Computed values

With HISS, we obtain for a V_O carrying 2 extra H atoms near the Al2O3/Ge(001) heterointerface (0.4 Å into the amorphous Al2O3 from interface 1, the upper (001) face of germanium against Al2O3) (remark: one site in one model; a metastable level in HSE06; includes a wider rearrangement of the stack; its rebonding leaves an atom further out short of a bond; the same calculation in HSE06 missed its lab check) a transition level above valence band of Ge (+2/+1) of 0.38 eV.